HSE06 on r2SCAN geometries run on InGaZnO4 in the amorphous state, Ga atom (bonded to 4 O; 3.25 Å from the defect) at interstitial H (charge -1; as a hydroxyl; nearest metals Ga at 2.6 Å, Zn at 2.6 Å, Zn at 2.7 Å, In at 3.0 Å and Ga at 3.2 Å) (remark: such values missed their lab check; a learned potential made the glass; it may ionize in a larger cell; metals trap two of the electrons, and in HSE06 such forms are almost never as stable as charge +1; includes a lasting rearrangement of the glass) finished: ⁷¹Ga QCC (C_Q) = -27.8 MHz